Task: estimate the r2SCAN+rVV10 result for LiTmMgS₃ in Imm2, No. 44.
Answer: volume 18.7 Å³/atom

Task: estimate the r2SCAN+DMFT at 600 K result for Mg2NiIrO6 in P21/c.
Answer: resistivity's change with a tenth of the assumed scattering rate 52 %